Calculated properties

- amorphous InGaZnO4 with a surface OH density of 6.9 nm⁻², surface Ga atom (bonded to 4 O, and to Cl of the adsorbate; 2.0 Å below the adsorbate-free surface's top heavy atom) beside reacted SiCl4 (split into Cl3Si (on O) and Cl (on Ga)), adsorbed at an areal density of 0.86/nm²: HSE06 ΔSCF on r2SCAN+rVV10 geometries (remark: its lab check passed, but had no case like this; one small patch, and a learned potential made the glass; the surface is metastable, as it has a lower form; other products may be lower) ΔE_B(Ga 2p3/2) relative to the substrate line 0.26 eV